Computed values

DFT-r2SCAN predicts that LiNaNbO6Ru [Pc, #7] has a bulk elastic modulus of 125 GPa.

DFT-r2SCAN gives Ir6ScSn [Fm-3m, #225] a bulk elastic modulus of 275 GPa.

r2SCAN+U gives O7Ru2Tb2 pyrochlore a bulk elastic modulus of 211 GPa.

DFT-r2SCAN predicts that VCr2P3 [P63/mcm] has a bulk elastic modulus of 114 GPa.

r2SCAN+rVV10 gives LiMg3NaS4 [P3m1, #156] a bulk elastic modulus of 50 GPa.

DFT-PBEsol gives GePd12Si5 [P-62m, #189] a bulk elastic modulus of 198 GPa.

DFT-r2SCAN predicts that BeMn3Nb2 [P63/mmc, #194] has a bulk elastic modulus of 99 GPa.

Measurements on FeSi2 (Cmce) find a bulk modulus of 243.5 GPa. DFT-r2SCAN gives fluorite-type FeSi2 a bulk elastic modulus of 150 GPa.

DFT-r2SCAN gives AlB2BiO6 [C2, #5] a bulk elastic modulus of 29 GPa.

DFT-r2SCAN predicts that O5Ru2 [Pbcm, #57] has a bulk elastic modulus of 173 GPa.

DFT-r2SCAN predicts that Te4Ti2Zn [C2/m, #12] has a bulk elastic modulus of 50 GPa.

DFT-r2SCAN gives B4O7Rb2 [P-1, #2] a bulk elastic modulus of 49 GPa.